[r2SCAN meta-GGA] AlCrHfC (P-6m2), zinc at the aluminum position (next to 6 Al and 6 Cr), 1-in-8 replacement: average DOS within approximately ±0.4 eV of the Fermi level = 0.385 states/eV per atom, spin polarisation in the vicinity of the Fermi level = 11.48 %, total magnetic moment per cell = 14.89 μ_B, largest local spin magnetic moment μ_spin = 2.009 μ_B